DFT results

r²SCAN+rVV10 run on TiSi2(001) [Fddd] deposited on BaSnO3(100), fit 3 (remark: this method failed a lab check: work of separation) finished: work of separation W_sep = 2.20 J/m²
r²SCAN+rVV10 run on TiW(110) [bcc (110)] deposited on Ir2Si(010) finished: work of separation W_sep = 6.01 J/m², minimum interfacial distance = 2.47 Å, contact potential difference (CPD) = -0.508 eV
r²SCAN+rVV10 run on I-42d AgInS2(110) on F-43m CdS(110) finished: work of separation W_sep = 1.08 J/m², minimum interfacial distance = 2.50 Å, interfacial dipole energy = 0.278 eV
r²SCAN+rVV10 run on NaBr(100) deposited on CuInTe2(001) finished: work of separation W_sep = 0.116 J/m², minimum interfacial distance = 3.35 Å, interfacial dipole energy = -0.0761 eV
r²SCAN+rVV10 run on Ti(10-10) deposited on TiN(100) finished: work of separation W_sep = 3.60 J/m², minimum interfacial distance = 2.01 Å, contact potential difference (CPD) = 1.14 eV
r²SCAN+rVV10 run on CaO(100) deposited on MgWO4(11-1), fit 2 finished: work of separation W_sep = 1.00 J/m², minimum interfacial distance = 1.96 Å, interfacial dipole energy = -2.55 eV
r²SCAN+rVV10 run on CdTe(100) deposited on SrMg2Sb2(10-11) finished: work of separation W_sep = 0.593 J/m², minimum interfacial distance = 2.83 Å, interfacial dipole energy = 0.809 eV
r²SCAN+rVV10 run on Nb3Se4(10-10) deposited on SnO2(110) (remark: this method failed a lab check: work of separation) finished: work of separation W_sep = 1.44 J/m²
r²SCAN+rVV10 run on Cr(110)/LiTaO3(10−10) interface (remark: this method failed a lab check: a work of adhesion's change between two substrates) finished: work of separation W_sep = 1.88 J/m², work of adhesion (limited to the metal's work of cohesion) = 1.88 J/m², equilibrium wetting angle θ_eq = 114 °
r²SCAN+rVV10 run on Pt(111) deposited on Pr(0001) finished: work of separation W_sep = 4.60 J/m², minimum interfacial distance = 2.67 Å, contact potential difference (CPD) = 2.45 eV
r²SCAN+rVV10 run on Fm-3m BaO(100) on Cmc21 Rb2S3(010) finished: work of separation W_sep = 0.401 J/m², minimum interfacial distance = 2.84 Å, interfacial dipole energy = 0.440 eV
r²SCAN+rVV10 run on LiCl(100) deposited on tetragonal HfO2(001), fit 2 finished: work of separation W_sep = 0.285 J/m², minimum interfacial distance = 2.04 Å, interfacial dipole energy = -0.265 eV